* Mg<sub>6</sub>In<sub>2</sub>C in P4/mmm: HSE06 hybrid DFT lowest Γ-point phonon frequency excluding acoustic modes (imaginary reported as negative) 78.91 cm-1
* PdCuSn<sub>2</sub> in Fm-3m: GGA-PBEsol lowest Γ-point phonon frequency excluding acoustic modes (imaginary reported as negative) 47.31 cm-1
* Zn<sub>2</sub>C<sub>3</sub> in C2/m: GGA-PBEsol lowest Γ-point phonon frequency excluding acoustic modes (imaginary reported as negative) 87.55 cm-1
* Nb2Tl in I4/mmm: HSE06 hybrid DFT lowest Γ-point phonon frequency excluding acoustic modes (imaginary reported as negative) 124.5 cm-1
* HfPd<sub>6</sub>Cd in P4/mmm: GGA-PBEsol lowest Γ-point phonon frequency excluding acoustic modes (imaginary reported as negative) 93.37 cm-1
* RuRh<sub>3</sub>Ga<sub>4</sub> in P4/mmm: GGA-PBEsol lowest Γ-point phonon frequency excluding acoustic modes (imaginary reported as negative) 64.53 cm-1, ρ<sub>ph</sub>(300 K) in the ab plane 11.06 uOhm cm, c-axis electron-phonon resistivity at 300 K 11.07 uOhm cm, electron-phonon coupling parameter 0.243, average distance an electron travels between collisions at 300 K 19.35 nm
* La<sub>4</sub>Ag<sub>2</sub>O in I4/mmm: HSE06 hybrid DFT lowest Γ-point phonon frequency excluding acoustic modes (imaginary reported as negative) 59.31 cm-1
* β-PbO<sub>2</sub> in P4<sub>2</sub>/mnm: PET-OMAD-S (machine-learned potential) lowest Γ-point phonon frequency excluding acoustic modes (imaginary reported as negative) -85.57 cm-1
* ordered InP<sub>0.8</sub>Sb<sub>0.2</sub> in Cm, ε_[100] = +2%, uniaxial: GGA-PBEsol lowest Γ-point phonon frequency excluding acoustic modes (imaginary reported as negative) 40.73 cm-1
* Mn<sub>2</sub>OSe in I-42d, fixed Cd<sub>2</sub>OSe cell: PET-OMat-S (machine-learned potential) lowest Γ-point phonon frequency excluding acoustic modes (imaginary reported as negative) 83.62 cm-1
* NiGe in P4/nmm, (110) plane strained biaxially by -3%: GGA-PBEsol lowest Γ-point phonon frequency excluding acoustic modes (imaginary reported as negative) 115.5 cm-1
* MgCd<sub>2</sub>HgSe<sub>4</sub> in I-42m, (001) plane strained biaxially by +1.2%: r2SCAN meta-GGA lowest Γ-point phonon frequency excluding acoustic modes (imaginary reported as negative) 34.88 cm-1